First-principles data

formula & functional & conduction band discontinuity ΔE$_{c}$ (positive if higher in InSe) [eV] \\
\hline
InSe on WSe2 & r2SCAN+rVV10 with HSE06 band edges & -0.522 \\